Calculated properties

According to rev-vdW-DF2, the reaction MoH2Cp2* + O* → MoH2(Cp)* + cyclo[CH(O)CHCHCHCH]* on Mo(321) (remark: this method puts whole depositions too far uphill) has a reaction energy with each species adsorbed separately of 0.18 eV. According to r2SCAN+rVV10//rev-vdW-DF2, ligand transfer from Al(CH₃CH(CH₂)CH₃)3F* to RuF₄* giving Al(CH₃CH(CH₂)CH₃)2F* and Ru(CH₃CH(CH₂)CH₃)F₄* on Al-terminated RuAl(100) (remark: this method puts whole depositions too far uphill) has a reaction energy with each species adsorbed separately of -0.08 eV. According to rev-vdW-DF2, scission of surface-bound Ru(C₂H₅)(CO)₂ into surface-bound Ru(CO)₂ and C₂H₅ on Ru(101̄1) (remark: this method puts whole depositions too far uphill) has a reaction energy with each species adsorbed separately of -0.23 eV. According to ωB97M-V//r2SCAN+rVV10, the reaction Cl* + H* → HCl(g) (recombinative desorption) at an adatom and the nearest rest atom (N-H and Al-Cl) on otherwise H-covered AlN(0001)-2×2 with N adatoms (1.00 nm² cell) (remark: not checked against measurements) has a reaction energy with products at infinite separation of 5.03 eV. According to HSE06-D3(BJ)//r2SCAN+rVV10, the reaction [C4H9O3P]H* + HfCl4 → [C4H9O3P]HfCl3* + HCl at a full inhibitor layer of butylphosphonic acid (bound by BuPO3H2 + OH* → PC4H10O3* + H2O; 3.4 per nm²), less one molecule per cell, on amorphous MoO₃ with 4.1 OH/nm² (model of the native oxide on Mo) (slab cell with a surface area of 1.46 nm²) (remark: not checked against measurements; a structure isn't fully relaxed; one patch of a glass that a learned potential made; the reference layer relaxed to a lower form) has an energy of the separated products relative to the separated reactants of -1.26 eV. According to RPBE//rev-vdW-DF2, the reaction iPr-dad* → 2 CH3CH(CH3)NCH* on Al/Ni-terminated NiAl(110) (iPr-dad: 1,4-diisopropyl-1,4-diazabutadiene) (remark: not checked against measurements) has a reaction energy with each species adsorbed separately of 0.07 eV. At the RPBE//r2SCAN+rVV10 level, the reaction ZnEt2 → C4H9Zn* + H* (by C-H scission, with the H going to the surface's N; ZnEt2 = diethylzinc) on bare TiN(100) slab (slab cell with a surface area of 1.16 nm²) (remark: not checked against measurements; the product is barely a minimum) shows a final-state energy with products adsorbed, relative to reactants at infinite separation of 1.87 eV. At the r2SCAN+rVV10 level, the reaction SiH2(g) → SiH2* (addition to dangling bonds; the Si atom bridges the two sites) at two bonded surface atoms (bare Si and bare C) on otherwise H-passivated 4H-SiC(112̄0) (lateral cell area of 1.07 nm²) (remark: not checked against measurements; a structure isn't fully relaxed) shows an energy of reaction, from isolated reactants to product of -3.51 eV. At the RPBE//rev-vdW-DF2 level, the reaction cyclo[C(CH3)CHC(CH3)OSiO]* → SiOC(CH3)(CHC(CH3)(O))* on Rh(111) (remark: not checked against measurements) shows a reaction energy with each species adsorbed separately of 1.00 eV. At the ωB97M-V//r2SCAN+rVV10 level, the etch step (*N)SiF3 + *Si-F → *N-*Si + SiF4(g), where the two that stay were already bonded before the step (SiF4 leaving, with a neighbour's F; once the site has reacted with 2 HF) on β-Si3N4(0001) with 6.0 F and 6.0 NH per nm² (1.50 nm² cell) (remark: r2SCAN+rVV10 missed its lab check on desorption) shows a ΔE_rxn (to separated products) of 3.27 eV. At the r2SCAN+rVV10//rev-vdW-DF2 level, CH₄* → CH₃* + H* on the Si-terminated CoSi₂(111) surface (remark: not checked against measurements) shows a reaction energy with each species adsorbed separately of -0.37 eV. At the r2SCAN+rVV10//rev-vdW-DF2 level, the reaction HCN* → CH* + N* on Si/Ti-terminated C54-TiSi2(131) (axes a < b < c) (remark: not checked against measurements; the surface itself rearranges) shows a reaction energy with each species adsorbed separately of -1.36 eV. At the RPBE//r2SCAN+rVV10 level, the reaction O-H* + O-Sn(NMe2)3* → (O)2Sn(NMe2)2* + HNMe2 (later ligand exchange; following O-H* + Sn(NMe2)4 → O-Sn(NMe2)3* + HNMe2; the grafted Sn is bonded to one O and one OH of the surface) on hydroxylated rutile SnO₂(110) with terminal OH at 4.7 nm⁻² and bridging OH at 4.7 nm⁻² (lateral cell area of 1.29 nm²) (remark: not checked against measurements; sensitive to the slab's thickness) shows an energy of reaction to the separated products, best of the sites examined of -0.62 eV. According to r2SCAN+rVV10, the reaction O-H* + RuCpEt(CO)2 → O-Ru(C5H5)(CO)2* + C2H6 (RuCpEt(CO)2 = dicarbonyl(cyclopentadienyl)(ethyl)ruthenium) at a full inhibitor layer of bis(dimethylamino)dimethylsilane (bound by SiMe2(NMe2)2 + H* → SiC4H12N* + C2H7N; 0.7 per nm²) on methylated a-SiO₂ (SiOCH model) with 2.8 Si-CH₃ and 1.4 OH per nm² (slab cell with a surface area of 1.45 nm²) (remark: not checked against measurements; one patch of a glass that a learned potential made; the separated products may be too high; the slab may have a lower form) has an energy of the separated products relative to the separated reactants of 0.11 eV. According to rev-vdW-DF2, the reaction SiH₃SiH₂SiH₂* → SiH₂SiH₂* + SiH₃* on Si-terminated PtSi(011) (axes b < a < c) (remark: not checked against measurements) has a reaction energy with each species adsorbed separately of -1.35 eV. At the ωB97M-V//r2SCAN+rVV10 level, the reaction SiCl3* + H* → SiCl2* + HCl(g) (elimination from an adsorbed fragment; the group's Cl leaves with the other site's H, and its Si atom bonds to that site) at the two atoms of one dimer (Si-SiCl3 and Si-H) on otherwise H-terminated Si(001)-(2×1) (lateral cell area of 2.36 nm²) (remark: not checked against measurements) shows a reaction energy with products at infinite separation of 2.56 eV, a reaction energy to the adsorbed products, before desorption of 2.32 eV and a product desorption energy of 0.24 eV. At the optB88-vdW//rev-vdW-DF2 level, the reaction Co(Me-amd)* + H* → Co* + HMe-amd* on Al/Co-terminated CoAl(110) (HMe-amd: N,N'-dimethylacetamidine, Me-amd: N,N'-dimethylacetamidinate) (remark: this method puts whole depositions too far uphill; the program warned about an electronic state) shows a reaction energy with each species adsorbed separately of 0.39 eV. At the rev-vdW-DF2 level, the reaction Ir(C2H4)2(Cp)* + O* → Ir(cyclo[CCHCHCHCH])(C2H4)2* + OH* on Ir(211) (remark: this method puts whole depositions too far uphill) shows a reaction energy with each species adsorbed separately of -1.69 eV. According to RPBE//rev-vdW-DF2, the reaction Ir(EtCp)(cod)* → Ir(cod)* + (EtCp)* on Si-terminated IrSi(011) (axes b < a < c) (cod: 1,5-cyclooctadiene) (remark: this method puts whole depositions too far uphill) has a reaction energy with each species adsorbed separately of -1.92 eV. According to ωB97M-V//r2SCAN+rVV10, the reaction HfCp(OMe)3 → Hf(C5H5)(OMe)2* + OMe* (HfCp(OMe)3 = (cyclopentadienyl)trimethoxohafnium) on amorphous TiO₂ surface bearing 4.1 OH groups per nm² (slab cell with a surface area of 1.46 nm²) (remark: not checked against measurements; one patch of a glass that a learned potential made) has a final-state energy with products adsorbed, relative to reactants at infinite separation of -1.80 eV. At the RPBE//rev-vdW-DF2 level, RhF₂* → RhF* + F* on Al/Rh-terminated RhAl(110) (remark: this method puts whole depositions too far uphill) shows a reaction energy with each species adsorbed separately of -0.01 eV. According to r2SCAN+rVV10//rev-vdW-DF2, the CoSi(100) surface step SiN(CH₃)₂(a) → N(CH₃)₂(a) + Si(a) (Co/Si-terminated face) (remark: not checked against measurements; the slab's lower magnetic state isn't used) has a reaction energy with each species adsorbed separately of -0.23 eV. According to RPBE//rev-vdW-DF2, the reaction AlH2(hfac)* → AlH(hfac)* + H* on Al-terminated θ-CuAl2(001) (hfac: hexafluoroacetylacetonate) (remark: this method puts whole depositions too far uphill) has a reaction energy with each species adsorbed separately of -0.12 eV. According to optB88-vdW//r2SCAN+rVV10, the reaction [C6H6N]* + MoO2Cl2 → Cl* + [C6H6N]MoO2Cl at a full inhibitor layer of aniline (bound by aniline + OH* → C6H6N* + H2O; 4.2 per nm²) on amorphous HfO₂ surface bearing 6.7 OH groups per nm² (slab cell with a surface area of 1.19 nm²) (remark: not checked against measurements; in the adsorbed product the ligand only bridges to the surface; one patch of a glass that a learned potential made) has a final-state energy with products adsorbed, relative to reactants at infinite separation of 0.03 eV. At the r2SCAN+rVV10 level, the reaction HfCp(NMe2)3 → Hf(C5H5)(NMe2)2* + NMe2* (HfCp(NMe2)3 = (cyclopentadienyl)tris(dimethylamido)hafnium) at a full inhibitor layer of pyrrole (bound by pyrrole → C4H4N* + ½ H2; 4.0 per nm²), less one molecule per cell, on bare copper(111) (slab cell with a surface area of 1.48 nm²) (remark: not checked against measurements; a surface atom is drawn up, over an unknown barrier; the inhibitors move aside, over an unknown barrier) shows a final-state energy with products adsorbed, relative to reactants at infinite separation of -0.07 eV. According to rev-vdW-DF2, *CH₃N(C)CHCN(CH)CH₃ + *O → *CH₃N(C)CHCN(C)CH₃ + *OH on Co(0001) (remark: not checked against measurements) has a reaction energy with each species adsorbed separately of 0.00 eV. At the RPBE//rev-vdW-DF2 level, the reaction CH3CHCH* → CH3CCH* + H* on N-terminated ε-TaN(10-11) (remark: not checked against measurements) shows a reaction energy with each species adsorbed separately of -0.82 eV. At the r2SCAN+rVV10 level, the reaction P-O + H2O → P-OH + H-O of one molecule with one P-O bond in P2O5-SiO2 glass with an atomic ratio Si:P of 8:1 (model composition Si₃₂P₄O₇₄) (one typical site, d(P–O) = 1.57 Å, ∠P–O–Si = 132°, attacked P coordination 4 O, leaving O coordination 1 P + 1 Si) (remark: this method missed its lab check on reaction energies; the glass is a bond-switching model) shows a ΔEr with respect to the isolated gas molecule and the empty glass host (exothermic if < 0) of -0.03 eV. At the rev-vdW-DF2 level, *WBr₅ + *H → *WBr₄ + *HBr on W(110) (remark: this method puts whole depositions too far uphill) shows a reaction energy with each species adsorbed separately of 1.37 eV. According to optB88-vdW//rev-vdW-DF2, NiCl* → Ni* + Cl* on Ni(111) (remark: this method puts whole depositions too far uphill) has a reaction energy with each species adsorbed separately of 0.05 eV. According to RPBE//r2SCAN+rVV10, the reaction H* + H* → H2(g) (recombinative desorption) at the two atoms of one dimer (Ge-H and Ge-H) on H-covered Si(001)-2×1, with its top layer of Ge (lateral cell area of 2.36 nm²) (remark: not checked against measurements) has a reaction energy with products at infinite separation of 1.01 eV, a reaction energy to the adsorbed products, before desorption of 1.03 eV and a product desorption energy of -0.02 eV. At the RPBE//rev-vdW-DF2 level, AlH₂F* → AlH₂* + F* on the Al-terminated Al₃Ti(110) surface (remark: this method puts whole depositions too far uphill) shows a reaction energy with each species adsorbed separately of 0.41 eV.